rVV10 predicts that IrInS (Pmn21) has a computed band gap of 0.47 eV.